HCOOH(ad) → CHOH(ad) + O(ad) on EtCp/Ru(0001) (EtCp precoverage 1.3 × 10¹⁴ cm⁻²), 1.59 nm² cell / rev-vdW-DF2 (remark: not checked against measurements; an adsorbed state may be short-lived) / Δ$_{r}$E for separately adsorbed species -0.62 eV
the reaction HCl* → Cl* + H* on Mo(110) / RPBE//rev-vdW-DF2 (remark: not checked against measurements) / Δ$_{r}$E for separately adsorbed species -2.27 eV